First-principles data

1. Ta7Se12 (#12): HSE06+D3(BJ) (remark: doubtful: it includes the strain energy of another functional's geometry) formation energy per atom -0.93 eV per atom
2. Sc3Ni2Ga (P4/mmm): PET-OMat-S (machine-learned potential) formation energy per atom -0.54 eV per atom
3. BiIn2Te (#63): DFT-r2SCAN formation energy per atom -0.18 eV per atom
4. Al3NiCo3 (#160): PET-OMat-S (machine-learned potential) formation energy per atom -0.09 eV per atom
5. Sc3As2S (#164): PET-MAD-S 1.6 (machine-learned potential) formation energy per atom -1.79 eV per atom
6. Ni5CoRu6W2Ti2 (#121): DFT-r2SCAN formation energy per atom -0.19 eV per atom
7. AlMo2 (#164): DFT-r2SCAN formation energy per atom -0.19 eV per atom
8. Ga3V2NbF18 (#2): DFT-PBEsol formation energy per atom -2.57 eV per atom